When tetragonal ordered Sn0.1Si0.9 (space group I-4, tetragonal) is calculated with MS1, the formation energy per atom is 0.1 eV per atom.